First-principles data

| Crystal | Space group | Theory | K$_0$ [GPa] |
|---|---|---|---|
| Na2AcLuS4 | P2/m | GGA-PBEsol | 43 |
| intermetallic Ni$_3$Sn$_2$Pb | R32, rhombohedral | PET-OMat-S (machine-learned potential) | 100 |
| MgSeO$_4$ | I-4, tetragonal | MACE-MPA-0 (machine-learned potential) | 14 |
| intermetallic Nb$_6$PdPt | Pm-3, cubic | r²SCAN | 208 |
| ordered AgInS$_{0.5}$Se$_{1.5}$ | C2, monoclinic | GGA-PBEsol | 53 |
| GaBP$_2$ | P-4m2, tetragonal | GGA-PBEsol | 117 |
| intermetallic Hf$_3$Mn$_2$Pd | P4/mmm, tetragonal | GGA-PBEsol | 176 |
| Zn2InGa | P4/mmm | SG4 | 64 |
| Hf$_2$VSi$_2$Ge | Cmmm, orthorhombic | GGA-PBEsol | 138 |
| lutetium gallium nitride LuGa$_2$N$_3$ | Imm2, orthorhombic | GGA-PBEsol | 160 |
| HgZn7S6Se2 | P3m1 | Stillinger-Weber (force field) | 83 |
| scandium lithium indium silicide Sc$_3$LiIn$_3$Si$_2$ | P-62m, hexagonal | GGA-PBEsol | 77 |
| Si$_7$C$_5$ | P31m, trigonal | GGA-PBEsol | 185 |
| intermetallic V$_2$FeNi$_9$ | Immm, orthorhombic | GGA-PBEsol | 234 |
| intermetallic Al$_8$Cu$_3$Ir | P422, tetragonal | PET-OMAD-S (machine-learned potential) | 111 |
| intermetallic Mn$_4$Pt$_3$Ni | P4/mmm, tetragonal | MACE-MPA-0 (machine-learned potential) | 181 |
| intermetallic CaPdBi | F-43m, cubic | GGA-PBEsol | 65 |
| intermetallic HfAg$_2$Zn | Fm-3m, cubic | HISS | 121 |
| Pb$_3$Sn$_2$S$_3$Se$_2$ | R3m, rhombohedral | GGA-PBEsol | 58 |
| Ni5PdCu2 | I4/mmm | GGA-PBEsol | 207 |
| Y2HfP3 | I4/mmm | MACE-MPA-0 (machine-learned potential) | 107 |
| intermetallic Nb$_5$Zn | Cmmm, orthorhombic | HSE03 | 169 |
| Ta4WMoAg2 | Amm2 | PET-OMAD-S (machine-learned potential) | 201 |
| LiCNS | R3m, rhombohedral | rev-vdW-DF2 | 17 |